Ta6VFe (100) in I4/mmm, 6.7 Å slab by HSE06 (remark: doubtful) -> density of states within about 0.2 eV of the Fermi level 0.892 states/eV per atom